[DFT (PBEsol)] rorisite (CaFCl), ε_biax = +2.4% in the (001) plane, all other strains zero (remark: without LO-TO splitting): maximum zone-center phonon frequency (no LO-TO splitting) = 321 cm-1